Relaxed structures from a DFT study of interstitial O near the interface of monoclinic HfO2(001) on amorphous SiO2

They can include metastable forms and reference structures, such as a clean host or a free molecule. Learned potentials proposed many of the starting structures, and made any amorphous part.

A periodic cell (Hf50O179Si39, charge +2), relaxed in r2SCAN:
268
Lattice="11.4649 0 0 0.1224 11.5557 0 0 0 26.6217" pbc="T T T"
O 0.53 4.079 0.044
O 10.483 1.839 0.098
O 2.885 8.638 0.089
O 7.937 8.838 0.123
O 3.441 11.317 0.089
O 1.177 6.733 0.201
O 6.138 4.157 0.308
O 2.782 2.288 0.519
O 9.643 5.297 0.538
O 0.592 9.307 0.505
O 7.448 0.249 0.642
Hf 5.675 11.397 0.666
O 5.467 6.993 0.786
Hf 3.55 6.775 0.927
Hf 9.998 9.017 0.962
Hf 0.778 2.237 1.2
Hf 7.751 4.496 1.232
Hf 9.126 0.789 1.393
Hf 4.712 3.187 1.371
Hf 2.407 10.093 1.533
Hf 0.129 5.587 1.56
Hf 6.828 7.995 1.681
O 1.182 0.306 1.77
O 8.301 2.692 1.818
O 3.592 4.896 1.751
O 5.845 9.723 1.9
O 10.631 7.359 2.013
O 5.472 1.455 2.377
O 10.13 10.693 2.413
O 0.907 3.781 2.534
O 7.752 6.167 2.474
O 3.292 8.354 2.576
O 10.817 1.753 2.738
O 8.614 8.679 2.742
O 6.294 4.032 2.83
O 1.661 6.28 2.827
O 3.85 10.966 2.78
O 3.538 2.853 3.237
O 10.32 5.12 3.235
O 8.153 0.564 3.303
O 1.242 9.729 3.272
O 5.912 7.591 3.537
Hf 0.34 11.549 3.623
Hf 7.134 2.291 3.674
Hf 2.615 4.62 3.671
Hf 9.491 6.97 3.698
Hf 4.837 9.347 3.744
Hf 3.975 1.049 4.008
Hf 10.851 3.365 4.126
Hf 1.767 7.93 4.115
Hf 8.671 10.308 4.095
Hf 6.319 5.683 4.168
O 1.931 0.793 4.403
O 8.855 3.028 4.522
O 4.316 5.401 4.473
O 6.659 10.071 4.462
O 11.215 7.563 4.582
O 5.858 1.303 5.048
O 1.301 3.623 5.098
O 8.222 5.924 5.133
O 10.557 10.554 5.074
O 3.634 8.24 5.17
O 11.14 1.468 5.335
O 6.599 3.767 5.392
O 2.051 6.064 5.416
O 8.937 8.393 5.405
O 4.362 10.72 5.353
O 3.588 2.032 5.909
O 1.348 8.979 5.933
O 10.493 4.37 5.966
O 8.295 11.324 5.968
O 5.958 6.52 6.106
Hf 1.601 1.744 6.26
Hf 8.482 4.052 6.335
Hf 10.847 8.604 6.343
Hf 6.273 10.97 6.291
Hf 3.917 6.334 6.356
Hf 9.955 0.448 6.655
Hf 5.297 2.755 6.696
Hf 3.091 9.657 6.72
Hf 0.782 5.036 6.768
Hf 7.697 7.336 6.776
O 6.567 9.032 7.021
O 2.111 11.442 7.036
O 4.315 4.51 7.13
O 8.942 2.212 7.183
O 11.33 6.831 7.238
O 6.213 1.092 7.678
O 1.642 3.326 7.723
O 10.811 10.287 7.717
O 8.559 5.642 7.794
O 3.989 7.947 7.774
O 4.769 10.542 7.936
O 0.055 1.268 7.961
O 6.976 3.683 8.008
O 2.431 5.909 8.058
O 9.379 8.137 8.053
O 7.919 10.568 8.234
O 2.014 9.294 8.524
O 4.278 2.437 8.557
O 11.14 4.663 8.617
O 8.695 0.062 8.652
O 6.733 7.126 8.771
Hf 7.802 2.03 8.927
Hf 5.54 8.752 8.882
Hf 1.123 11.121 8.875
Hf 3.301 4.201 8.986
Hf 10.25 6.44 9.046
Hf 4.701 0.616 9.287
Hf 0.149 2.861 9.387
O 7.455 9.791 9.45
Hf 7.076 5.26 9.472
Hf 2.463 7.53 9.472
Hf 9.616 9.628 9.475
O 2.718 0.261 9.663
O 5.074 4.92 9.85
O 9.587 2.395 9.874
O 0.518 7.082 9.96
O 6.609 0.856 10.283
O 2.009 3.153 10.317
O 11.391 10.091 10.263
O 8.96 5.412 10.439
O 4.414 7.716 10.385
O 5.221 10.186 10.496
O 0.454 0.972 10.557
O 7.298 3.337 10.558
O 2.812 5.583 10.673
O 9.726 7.953 10.705
O 4.331 1.603 11.087
O 9.02 10.872 11.127
O 2.155 8.784 11.158
O 11.228 3.844 11.257
O 6.695 6.053 11.543
Hf 2.323 1.178 11.551
Hf 9.21 3.625 11.613
Hf 7.054 10.572 11.608
Hf 4.685 5.886 11.67
Hf 6.121 2.209 11.845
Hf 0.182 8.227 11.78
O 7.407 8.707 11.944
Hf 3.923 9.409 11.911
Hf 10.773 11.531 11.89
Hf 1.547 4.555 12.063
Hf 8.391 7.017 12.332
O 3.085 11.095 12.31
O 4.993 3.839 12.522
O 1.472 6.854 12.652
O 10.996 9.809 12.734
O 9.661 1.645 12.826
O 7.248 0.665 12.9
O 2.537 2.858 12.859
O 4.039 7.65 13.017
O 0.761 0.634 13.136
O 7.623 3.058 13.066
O 9.298 4.952 13.103
O 10.47 7.044 13.128
O 5.52 10.498 13.101
O 3.273 5.349 13.32
O 4.787 1.572 13.618
Si 3.98 3.076 13.587
O 0.425 4.734 13.645
Si 8.278 1.707 13.694
Si 2.738 6.855 13.655
Si 10.562 5.574 13.939
Si 5.06 0.027 14.277
O 8.03 7.1 14.267
O 1.632 9.823 14.272
Si 0.896 11.302 14.488
O 10.839 11.081 15.047
O 3.849 3.458 15.099
O 2.332 7.417 15.115
O 3.967 10.967 15.095
O 8.223 1.685 15.307
O 6.172 0.254 15.402
O 10.385 5.414 15.531
O 8.959 9.213 15.489
Si 1.615 8.811 15.563
O 1.603 0.445 15.702
Si 8.221 7.768 15.727
O 11.514 8.672 15.918
Si 10.36 9.831 15.991
Si 6.899 1.4 16.273
Si 2.95 11.127 16.337
O 6.006 2.757 16.421
O 6.763 7.918 16.372
Si 4.606 3.593 16.515
O 4.771 5.181 16.731
O 2.427 9.624 16.719
O 9.049 6.989 16.908
Si 10.252 5.918 17.069
O 0.166 6.617 17.543
O 10.231 10.366 17.487
O 3.491 0.351 17.565
O 3.561 3.001 17.577
O 4.58 7.728 17.629
O 7.194 0.803 17.737
Si 6.087 8.338 17.77
Si 4.208 6.167 17.904
O 6.319 9.925 17.866
O 2.627 6.011 18.087
O 9.992 4.766 18.215
Si 3.109 1.699 18.406
O 1.528 1.672 18.689
Si 7.029 11.088 18.742
Si 1.218 6.404 18.753
Si 10.069 10.602 19.07
O 4.995 5.664 19.221
O 6.673 7.691 19.151
O 8.472 10.689 19.375
O 10.742 0.39 19.455
O 1.373 7.754 19.608
O 3.994 1.732 19.735
Si 10.715 4.418 19.668
O 0.657 5.221 19.697
Si 0.393 1.486 19.842
O 11.037 2.865 19.923
O 10.764 9.385 19.886
O 5.942 11.366 19.9
Si 6.158 6.433 20.033
O 7.399 5.459 20.318
Si 0.746 8.942 20.481
O 1.819 10.167 20.457
Si 4.829 0.778 20.727
O 9.813 4.871 20.936
O 1.183 1.042 21.211
O 5.865 1.694 21.547
O 5.471 6.819 21.462
O 3.675 0.005 21.598
Si 8.343 5.016 21.555
Si 2.188 11.272 21.601
O 5.235 4.184 21.971
O 0.556 8.495 22.034
O 7.767 3.597 22.152
Si 6.268 3.001 22.378
Si 5.038 5.692 22.542
O 8.305 6.186 22.706
O 1.689 10.636 23.034
O 3.546 5.811 23.09
Si 0.742 9.337 23.399
O 5.993 5.82 23.847
O 6.075 2.498 23.921
Si 7.386 6.587 23.995
O 10.768 9.786 23.969
O 10.126 0.688 24.326
O 7.113 8.151 24.269
O 11.232 2.981 24.404
O 1.706 4.687 24.36
Si 3.222 5.17 24.546
O 8.271 10.409 24.513
O 3.537 1.425 24.586
O 1.343 8.402 24.582
O 10.699 5.496 24.757
Si 9.803 10.756 24.802
Si 4.813 2.43 24.899
O 4.128 3.882 24.961
Si 0.327 4.356 25.049
Si 11.084 1.609 25.193
O 8.125 6.009 25.332
Si 7.27 9.399 25.296
O 1.122 1.08 25.681
O 3.461 6.226 25.696
O 5.935 10.181 25.729
Si 9.673 6.204 25.776
Si 2.759 1.09 25.968
O 10.132 7.713 26.015
Si 1.384 8.214 26.176
O 5.215 1.817 26.376
O 9.968 10.768 26.429

A periodic cell (Hf50O179Si39, charge +2), relaxed in r2SCAN:
268
Lattice="11.4649 0 0 0.1224 11.5557 0 0 0 26.6217" pbc="T T T"
O 0.541 4.074 0.048
O 10.492 1.833 0.104
O 2.893 8.639 0.09
O 7.952 8.84 0.122
O 3.454 11.318 0.099
O 1.189 6.73 0.207
O 6.152 4.159 0.313
O 2.792 2.29 0.526
O 9.648 5.291 0.533
O 0.6 9.303 0.511
O 7.456 0.258 0.622
O 5.487 7.015 0.743
Hf 5.686 11.397 0.67
Hf 3.577 6.781 0.92
Hf 10.01 9.01 0.965
Hf 0.787 2.224 1.21
Hf 7.767 4.487 1.238
Hf 9.133 0.775 1.391
Hf 4.723 3.188 1.378
Hf 2.413 10.091 1.543
Hf 0.146 5.574 1.565
Hf 6.84 7.993 1.677
O 1.193 0.302 1.785
O 8.307 2.679 1.825
O 3.623 4.908 1.766
O 5.879 9.736 1.917
O 10.643 7.345 2.011
O 5.481 1.452 2.386
O 10.137 10.686 2.412
O 0.925 3.766 2.542
O 7.759 6.16 2.477
O 3.301 8.349 2.577
O 10.821 1.74 2.744
O 8.627 8.661 2.746
O 6.306 4.024 2.833
O 1.667 6.264 2.841
O 3.861 10.96 2.788
O 3.547 2.849 3.238
O 10.331 5.096 3.233
O 8.133 0.536 3.288
O 1.251 9.724 3.279
O 5.888 7.568 3.496
Hf 0.336 11.541 3.645
Hf 7.145 2.28 3.667
Hf 2.63 4.615 3.686
Hf 9.517 6.952 3.694
Hf 4.85 9.348 3.749
Hf 3.973 1.046 4.022
Hf 10.872 3.34 4.138
Hf 1.787 7.926 4.118
Hf 8.669 10.295 4.098
Hf 6.328 5.685 4.159
O 1.941 0.782 4.415
O 8.866 3.001 4.517
O 4.339 5.378 4.504
O 6.665 10.008 4.512
O 11.241 7.539 4.573
O 5.88 1.282 5.07
O 1.314 3.622 5.105
O 8.243 5.871 5.133
O 10.547 10.52 5.063
O 3.662 8.238 5.181
O 11.15 1.441 5.351
O 6.603 3.76 5.395
O 2.079 6.063 5.435
O 8.956 8.333 5.415
O 4.373 10.726 5.36
O 3.603 2.042 5.914
O 1.369 8.961 5.927
O 8.292 11.304 5.949
O 10.507 4.352 5.975
O 5.99 6.629 6.059
Hf 1.597 1.726 6.274
Hf 8.497 3.989 6.332
Hf 10.873 8.596 6.334
Hf 6.288 11.046 6.298
Hf 3.942 6.35 6.369
Hf 9.928 0.386 6.716
Hf 5.312 2.764 6.723
Hf 3.114 9.655 6.736
Hf 0.785 5.04 6.775
Hf 7.801 7.188 6.774
O 6.675 9.019 7.056
O 2.127 11.429 7.052
O 8.976 2.194 7.157
O 4.391 4.547 7.175
O 11.317 6.833 7.253
O 6.203 1.083 7.698
O 1.663 3.343 7.721
O 10.86 10.234 7.667
O 8.613 5.584 7.796
O 4.029 7.941 7.805
O 4.745 10.491 7.934
O 0.108 1.271 7.961
O 7.022 3.615 8.01
O 2.448 5.918 8.061
O 9.337 8.132 8.095
O 7.24 9.928 8.082
O 2.006 9.272 8.52
O 8.891 0.086 8.62
O 4.253 2.421 8.552
O 11.175 4.684 8.643
O 6.668 7.002 8.674
Hf 7.927 1.86 8.905
Hf 1.086 11.089 8.877
Hf 3.316 4.202 8.986
Hf 5.59 8.732 8.967
Hf 10.274 6.475 9.082
Hf 4.681 0.59 9.273
Hf 0.184 2.867 9.373
Hf 7.082 5.177 9.447
Hf 9.381 9.791 9.367
Hf 2.482 7.535 9.465
O 2.71 0.216 9.691
O 9.65 2.438 9.886
O 5.096 4.845 9.905
O 0.545 7.094 9.955
O 11.214 10.1 10.195
O 6.604 0.783 10.288
O 2.033 3.146 10.323
O 7.426 8.999 10.289
O 8.96 5.381 10.447
O 4.433 7.727 10.424
O 0.46 0.95 10.545
O 7.352 3.255 10.539
O 5.183 10.234 10.511
O 2.845 5.583 10.663
O 9.734 7.862 10.795
O 4.347 1.604 11.082
O 2.126 8.857 11.135
O 8.918 10.886 11.173
O 11.263 3.852 11.275
Hf 2.318 1.176 11.546
O 6.719 6.022 11.542
Hf 9.249 3.581 11.597
Hf 6.968 10.696 11.628
Hf 4.705 5.886 11.681
O 7.34 8.657 11.731
Hf 6.117 2.273 11.819
Hf 0.148 8.239 11.76
Hf 10.732 11.525 11.835
Hf 3.87 9.44 11.92
Hf 1.575 4.563 12.052
Hf 8.522 6.854 12.263
O 3.129 11.148 12.396
O 4.986 3.831 12.565
O 1.485 6.863 12.589
O 10.984 9.834 12.713
O 9.63 1.66 12.812
O 7.2 0.744 12.907
O 2.535 2.854 12.858
O 4.02 7.7 13.03
O 0.725 0.632 13.09
O 7.63 3.125 13.069
O 9.346 4.99 13.077
O 5.559 10.463 13.148
O 10.526 7.058 13.204
O 3.288 5.383 13.31
O 4.757 1.544 13.643
Si 3.969 3.037 13.607
Si 2.722 6.878 13.633
Si 8.256 1.765 13.699
O 0.48 4.737 13.663
Si 10.621 5.571 13.96
O 7.996 7.239 14.134
O 1.608 9.822 14.244
Si 5.049 0.009 14.303
Si 0.882 11.309 14.448
O 10.837 11.107 15.047
O 3.819 3.463 15.104
O 2.276 7.416 15.091
O 3.986 10.9 15.126
O 8.202 1.72 15.31
O 6.172 0.259 15.413
O 10.39 5.355 15.534
Si 1.568 8.814 15.539
O 8.923 9.276 15.466
O 1.625 0.459 15.635
Si 8.193 7.82 15.642
O 11.465 8.679 15.883
Si 10.336 9.858 15.979
Si 6.883 1.415 16.282
O 6.741 7.937 16.312
Si 2.926 11.117 16.322
O 5.979 2.763 16.426
Si 4.578 3.599 16.518
O 4.749 5.187 16.729
O 2.359 9.631 16.707
O 9.027 6.996 16.79
Si 10.22 5.929 17.044
O 0.119 6.649 17.533
O 10.215 10.368 17.484
O 3.454 0.351 17.552
O 3.532 3.007 17.578
O 4.569 7.739 17.594
O 7.182 0.814 17.742
Si 6.081 8.338 17.729
O 6.319 9.923 17.849
Si 4.178 6.185 17.886
O 2.593 6.044 18.048
O 9.946 4.796 18.203
Si 3.08 1.698 18.397
O 1.499 1.675 18.679
Si 1.186 6.423 18.729
Si 7.012 11.088 18.737
O 6.668 7.671 19.102
Si 10.05 10.605 19.068
O 4.948 5.687 19.216
O 8.454 10.689 19.373
O 10.717 0.397 19.451
Si 10.688 4.43 19.645
O 1.348 7.76 19.601
O 3.969 1.727 19.722
O 0.635 5.224 19.659
Si 0.366 1.495 19.834
O 11.007 2.875 19.897
O 10.744 9.391 19.889
O 5.917 11.361 19.888
Si 6.138 6.435 20.011
O 7.374 5.452 20.296
Si 0.728 8.947 20.48
O 1.797 10.176 20.451
Si 4.809 0.779 20.717
O 9.795 4.885 20.916
O 1.159 1.052 21.202
O 5.47 6.828 21.448
O 5.846 1.701 21.529
Si 8.323 5.02 21.535
O 3.654 0.012 21.592
Si 2.166 11.281 21.595
O 5.23 4.194 21.966
O 0.55 8.495 22.033
O 7.757 3.597 22.133
Si 6.257 3.003 22.366
Si 5.039 5.704 22.534
O 8.292 6.192 22.683
O 1.671 10.643 23.029
O 3.547 5.82 23.086
Si 0.737 9.336 23.401
O 5.993 5.835 23.839
O 6.074 2.493 23.908
Si 7.392 6.593 23.984
O 10.759 9.776 23.97
O 10.141 0.683 24.33
O 7.126 8.157 24.265
O 11.246 2.974 24.41
O 1.715 4.681 24.359
Si 3.23 5.17 24.541
O 8.27 10.421 24.518
O 3.543 1.424 24.591
O 1.346 8.408 24.585
O 10.712 5.49 24.758
Si 9.805 10.755 24.805
Si 4.82 2.43 24.899
O 4.14 3.884 24.953
Si 0.339 4.35 25.054
Si 11.096 1.603 25.201
O 8.14 6.008 25.312
Si 7.277 9.401 25.299
O 1.133 1.073 25.692
O 3.465 6.222 25.693
O 5.938 10.172 25.738
Si 9.683 6.199 25.773
Si 2.771 1.089 25.977
O 10.143 7.707 26.017
Si 1.393 8.212 26.179
O 5.225 1.822 26.377
O 9.976 10.763 26.432

A periodic cell (Hf50O179Si39, charge +1, net moment 1 μB), relaxed in r2SCAN:
268
Lattice="11.4649 0 0 0.1224 11.5557 0 0 0 26.6217" pbc="T T T"
O 10.505 1.825 0.105
O 0.545 4.07 0.051
O 2.893 8.628 0.102
O 7.947 8.823 0.122
O 3.464 11.309 0.099
O 1.178 6.727 0.191
O 6.166 4.151 0.306
O 2.8 2.281 0.522
O 9.653 5.29 0.523
O 0.602 9.304 0.514
O 7.466 0.233 0.648
Hf 5.691 11.389 0.698
O 5.459 6.99 0.808
Hf 3.543 6.763 0.964
Hf 10.011 9.01 0.971
Hf 0.797 2.219 1.216
Hf 7.776 4.476 1.239
Hf 9.143 0.776 1.406
Hf 4.743 3.176 1.388
Hf 0.147 5.574 1.568
Hf 2.429 10.085 1.556
Hf 6.839 7.98 1.69
O 1.208 0.299 1.781
O 8.32 2.673 1.814
O 3.616 4.87 1.752
O 5.877 9.719 1.916
O 10.643 7.343 2
O 5.498 1.434 2.386
O 10.148 10.681 2.405
O 0.929 3.764 2.541
O 7.766 6.15 2.469
O 3.319 8.348 2.588
O 10.834 1.738 2.741
O 8.633 8.664 2.739
O 6.308 4.007 2.824
O 1.702 6.268 2.805
O 3.88 10.955 2.793
O 10.345 5.105 3.229
O 8.178 0.554 3.315
O 3.571 2.837 3.252
O 1.263 9.721 3.276
O 5.939 7.584 3.544
Hf 0.352 11.542 3.648
Hf 7.148 2.273 3.69
Hf 2.634 4.598 3.684
Hf 9.515 6.958 3.698
Hf 4.875 9.35 3.778
Hf 4.003 1.028 4.048
Hf 10.874 3.342 4.143
Hf 1.798 7.92 4.123
Hf 8.682 10.294 4.106
Hf 6.327 5.665 4.16
O 1.955 0.773 4.415
O 8.87 3.031 4.502
O 4.328 5.396 4.465
O 6.682 10.067 4.484
O 11.244 7.545 4.559
O 5.896 1.289 5.076
O 1.322 3.622 5.102
O 8.245 5.9 5.123
O 10.569 10.533 5.052
O 3.671 8.228 5.182
O 11.161 1.458 5.339
O 6.609 3.756 5.38
O 2.073 6.063 5.415
O 8.959 8.359 5.395
O 4.396 10.715 5.375
O 3.608 2.025 5.922
O 1.375 8.955 5.919
O 10.512 4.363 5.969
O 8.321 11.254 5.995
O 5.983 6.482 6.077
Hf 1.607 1.725 6.276
Hf 8.493 4.028 6.331
Hf 10.871 8.611 6.328
Hf 3.941 6.343 6.37
Hf 6.342 10.931 6.389
Hf 9.946 0.412 6.715
Hf 5.329 2.736 6.712
Hf 3.121 9.653 6.738
Hf 0.787 5.051 6.772
Hf 7.744 7.253 6.759
O 6.46 8.887 6.879
O 2.113 11.422 7.04
O 8.962 2.215 7.124
O 4.355 4.513 7.138
O 11.314 6.845 7.238
O 10.859 10.243 7.648
O 6.217 1.068 7.699
O 1.663 3.35 7.716
O 8.604 5.608 7.791
O 4.015 7.936 7.808
O 0.124 1.29 7.947
O 4.712 10.51 7.945
O 7.016 3.626 7.994
O 2.448 5.918 8.044
O 9.325 8.155 8.072
O 7.27 10.079 8.374
O 1.996 9.28 8.511
O 9.009 0.178 8.636
O 4.269 2.42 8.551
O 11.178 4.702 8.637
O 6.68 7.013 8.671
Hf 7.927 1.875 8.891
Hf 5.656 8.773 8.909
Hf 1.071 11.087 8.873
Hf 3.322 4.198 8.965
Hf 10.265 6.499 9.063
Hf 4.689 0.588 9.274
Hf 9.291 9.827 9.326
Hf 0.187 2.882 9.362
Hf 7.095 5.19 9.427
Hf 2.502 7.547 9.445
O 2.702 0.226 9.686
O 9.65 2.492 9.862
O 5.098 4.871 9.873
O 0.546 7.112 9.927
O 11.188 10.113 10.181
O 6.607 0.808 10.289
O 2.037 3.155 10.315
O 8.965 5.392 10.447
O 4.438 7.743 10.42
O 7.403 8.947 10.394
O 0.45 0.968 10.533
O 7.35 3.272 10.528
O 5.183 10.254 10.508
O 2.843 5.592 10.638
O 9.727 7.856 10.782
O 4.341 1.606 11.085
O 2.117 8.881 11.111
O 8.89 10.898 11.15
O 11.269 3.862 11.273
Hf 2.31 1.183 11.532
O 6.722 6.031 11.526
Hf 9.251 3.594 11.585
Hf 4.707 5.924 11.638
Hf 6.949 10.685 11.621
Hf 0.137 8.258 11.719
Hf 6.118 2.282 11.802
Hf 10.716 11.516 11.796
O 7.349 8.65 11.851
Hf 3.859 9.453 11.894
Hf 1.581 4.577 12.03
Hf 8.523 6.855 12.254
O 3.116 11.158 12.395
O 4.982 3.842 12.539
O 1.482 6.885 12.557
O 10.968 9.84 12.702
O 9.62 1.662 12.789
O 7.187 0.747 12.904
O 2.529 2.866 12.851
O 4.008 7.736 13.028
O 0.7 0.634 13.076
O 7.625 3.132 13.06
O 9.36 4.987 13.079
O 5.541 10.474 13.145
O 10.527 7.07 13.191
O 3.293 5.408 13.278
O 4.749 1.56 13.646
Si 3.97 3.056 13.582
Si 2.714 6.896 13.603
Si 8.249 1.766 13.677
O 0.501 4.764 13.658
Si 10.634 5.587 13.945
O 8.005 7.196 14.155
O 1.589 9.823 14.232
Si 5.032 0.023 14.29
Si 0.855 11.307 14.427
O 10.816 11.098 15.043
O 3.834 3.502 15.079
O 2.26 7.413 15.071
O 3.969 10.916 15.118
O 8.196 1.718 15.293
O 6.153 0.26 15.41
O 10.407 5.374 15.526
Si 1.554 8.81 15.519
O 8.908 9.259 15.48
O 1.594 0.454 15.624
Si 8.188 7.796 15.646
O 11.453 8.669 15.874
Si 10.325 9.847 15.971
Si 6.88 1.415 16.262
O 6.735 7.919 16.322
Si 2.9 11.116 16.303
O 5.977 2.764 16.423
Si 4.578 3.603 16.5
O 4.755 5.186 16.746
O 2.345 9.626 16.69
O 9.016 6.983 16.809
Si 10.223 5.928 17.037
O 3.421 0.34 17.546
O 3.521 2.998 17.544
O 0.11 6.658 17.546
O 10.22 10.357 17.481
O 4.56 7.741 17.601
O 7.187 0.813 17.726
Si 6.075 8.336 17.73
O 6.318 9.921 17.846
Si 4.172 6.186 17.891
O 2.586 6.041 18.047
O 9.956 4.784 18.192
Si 3.069 1.699 18.376
O 1.491 1.694 18.675
Si 1.182 6.423 18.732
Si 7.015 11.092 18.722
O 6.653 7.679 19.113
Si 10.052 10.602 19.061
O 4.928 5.697 19.232
O 10.717 0.397 19.443
O 8.454 10.691 19.365
Si 10.684 4.429 19.64
O 1.351 7.758 19.608
O 3.968 1.733 19.697
O 0.633 5.222 19.662
Si 0.363 1.498 19.829
O 10.998 2.874 19.904
O 10.745 9.394 19.892
O 5.921 11.373 19.874
Si 6.124 6.442 20.02
O 7.36 5.455 20.293
O 1.799 10.178 20.445
Si 0.73 8.949 20.482
Si 4.808 0.791 20.697
O 9.784 4.89 20.903
O 1.158 1.053 21.194
O 5.84 1.717 21.511
Si 8.314 5.028 21.529
O 5.465 6.833 21.461
O 3.655 0.022 21.574
Si 2.168 11.285 21.587
O 5.22 4.2 21.973
O 0.559 8.499 22.034
O 7.749 3.606 22.13
Si 6.25 3.009 22.366
Si 5.036 5.709 22.549
O 8.29 6.205 22.669
O 1.679 10.647 23.021
O 3.55 5.833 23.11
Si 0.743 9.342 23.403
O 6.006 5.83 23.841
O 6.075 2.482 23.9
Si 7.399 6.601 23.982
O 10.762 9.784 23.956
O 10.143 0.683 24.33
O 7.119 8.162 24.262
O 11.252 2.97 24.414
O 1.727 4.668 24.366
O 8.274 10.414 24.517
O 3.552 1.419 24.594
Si 3.237 5.169 24.565
O 1.355 8.422 24.587
O 10.724 5.49 24.754
Si 9.808 10.753 24.806
Si 4.829 2.423 24.905
O 4.155 3.881 24.945
Si 0.346 4.346 25.059
Si 11.105 1.597 25.204
O 8.155 6.012 25.296
Si 7.277 9.401 25.307
O 1.142 1.061 25.68
O 3.47 6.212 25.721
O 5.943 10.178 25.741
Si 9.695 6.204 25.768
Si 2.779 1.079 25.981
O 10.148 7.715 26.004
Si 1.394 8.214 26.185
O 5.239 1.815 26.378
O 9.982 10.757 26.426
